DFT results

We ran PBE+D3(BJ) on a sheet of monoclinic P2Se3 (space group P21/c, #14) (3 layers) and found that its mean distance to the nearest neighbour is 2.306 Å, its height between the outermost atoms is 12.72 Å and its mean spacing of the layers is 4.868 Å.

We ran LDA on a sheet of rhombohedral SbGaSe2Te (space group R3m, #160) (1 layer) (remark: doubtful: the gap is so narrow that the bands may be crossed or inverted) and found that its calculated band gap is 0.04 eV.

When a (010) slab of rhombohedral In4AlP3Sb2 (space group R3m, #160) (6.4 Å film) is calculated with SevenNet-0 (machine-learned potential), the surface energy is 0.42 J/m2.

When tetragonal Ga2PSb (space group I-42d, #122) is calculated with GGA-PBEsol, the volume is 23.9 Å³/atom.

We ran HSE06@PBE on trigonal SiGe5C6 (space group P31m, #157) and found that its calculated band gap is 1.32 eV.

When tetragonal CsLiBrCl (space group P4/nmm, #129) is calculated with HSE06+D3(BJ) (remark: doubtful: it includes the strain energy of another functional's geometry), the energy of mixing from CsLiBr2 and CsLiCl2 in the P4/nmm structure is 10.86 meV/atom.

When tetragonal Pb2ZrTiO6 (space group I4mm, #107) is calculated with GGA-PBEsol (remark: doubtful: it includes the strain energy of another functional's geometry), the energy of mixing from PbTiO3 and PbZrO3 in the P4mm structure is 4.147 meV/atom.

When a Sb-for-Te substitution (next to 3 Ta) in trigonal TaW3S6Te2 (space group P3m1, #156) (1 in 6) is calculated with PBE+D3(BJ), the lattice constant a is 3.219 Å, the lattice constant c is 25.41 Å, the mean distance from the doped site to its 3 nearest neighbours is 3.007 Å and the change in volume per atom is -0.255 %.

When a (111) slab of diamond cubic Si (space group Fd-3m, #227) (15.7 Å film, hydrogen-capped) is calculated with SCAN, the ionization energy is 4.94 eV.

We ran WC on a (001) film of HfPdSi (about 11 Å thick, with Pb for the outermost Si) and found that its work function is 4.05 eV.

When orthorhombic CsRbAg4I6 (space group Amm2, #38) is calculated with GGA-PBEsol, the mean distance from Rb to its 8 nearest neighbours is 3.808 Å.

When a neutral Br vacancy in tetragonal KNaBr2F8 (space group I422, #97) (24-atom cell, from the pure elements) is calculated with revPBE+D3(BJ) (remark: doubtful: it includes the strain energy of another functional's geometry), the formation energy is 4.26 eV.

When a neutral native Sc interstitial in orthorhombic La2YScO6 (space group Amm2, #38) (30-atom cell) is calculated with GGA-PBEsol (remark: doubtful), the net spin moment of the cell is 1 μB.

We ran r²SCAN on the (010) surface of HfTaNbC3 (space group Imm2) (11.2 Å film) and found that its density of states within about 0.2 eV of the Fermi level is 0.381 states/eV per atom.

When a neutral N vacancy (site 1 of 6) in In2GaN3 (space group P3m1) (36-atom cell, from the pure elements) is calculated with SevenNet-0 (machine-learned potential), the formation energy is 1.04 eV.

We ran PBE+D3(BJ) on a sheet of monoclinic Bi2Sb2As3Br3 (space group Cm, #8) (2 layers) and found that its mean distance to the nearest neighbour is 2.715 Å, its height between the outermost atoms is 18.51 Å and its mean spacing of the layers is 9.561 Å.